Calculated properties

GaInO4Zn [P2/m, no. 10], oxygen–gallium divacancy, cation-ordered structure, O site coordinated by 2 Ga + 2 Zn (mean distance 1.99 Å), total magnetic moment 1 μB for q = 0 and 0 μB for q = -1; DD-r2SCAN + one-dimensional multiphonon theory with HSE06 coupling (remark: from an extrapolated curve; near or past the s-wave limit, so it only shows fast capture; depends on where the coupling is taken; such values missed their lab check badly, and real capture can be far faster); direct nonradiative multiphonon hole capture cross section at room temperature, initial charge state -1: 1.5e-15 cm²